Computed values

HSE gives GeSb4S7 (P-3m1) (+1.5% biaxial strain in the (0001) plane, other dimensions held) a CBM effective mass of 0.23 mₑ.
GGA-PBEsol predicts that MgO$_5$V$_2$ (Cmcm) (uniaxially strained by -1.2% along [001]) has a CBM effective mass of 2.34 mₑ.
r²SCAN predicts that CuLa$_3$S$_7$Zr (P6$_3$) ((10$\bar{1}$0) biaxial strain, ε = -2.4%) has a CBM effective mass of 0.81 mₑ.
MS-PBEl gives Mg$_3$N$_4$SiSr (Cm) a CBM effective mass of 0.30 mₑ.
GGA-PBEsol gives Pb2Zn2S3Te (R3m) (on the lattice of Pb2Cd2S3Te) a CBM effective mass of 0.73 mₑ.
r2SCAN+D3(BJ) gives C$_2$I$_4$ (P2$_1$/c) (at 2 GPa) a CBM effective mass of 0.85 mₑ.
revTPSS gives Y3InAlN5 (R3m) a CBM effective mass of 0.38 mₑ.
mTASK gives BaO$_6$TeW (P3) a CBM effective mass of 1.75 mₑ.
GGA-PBEsol gives BaCdF$_8$H$_4$ (F222) (with the lattice vectors of SrCdH$_4$F$_8$) a CBM effective mass of 0.58 mₑ.
WC predicts that K$_2$NbS$_4$V (P$\bar{6}$m2) (remark: doubtful: the gap is so narrow that the bands may be inverted) has a CBM effective mass of 0.88 mₑ.
r2SCAN+D4 gives C$_{10}$H$_6$F$_6$N$_2$O$_2$ (P$\bar{1}$) (remark: doubtful) a CBM effective mass of 2.38 mₑ.
optB88-vdW gives COTe (R3m) (uniaxially strained by +2% along [11$\bar{2}$0]) (remark: doubtful) a CBM effective mass of 1.03 mₑ.